## diffusion of C atoms along the Σ5 (310) symmetric tilt grain boundary ([001] tilt axis) in bcc Nb
r²SCAN results
remark: this method missed its lab check
migration barrier of the interstitial C (along [001]): 1.47 eV
migration barrier of the interstitial C (along [1-30]): 1.47 eV

## bare Rh(111), O atom (in C2CoNO3; bonded to C; one of 2 alike) of reacted Co(CO)3(NO) (split into C2CoNO3 (on Rh) and CO (on Rh)), coverage 1.01 per nm²
r2SCAN+rVV10 results
remark: other products may be lower
bond length O-C: 1.17 Å
height above the adsorbate-free surface's top heavy atom: 3.0 Å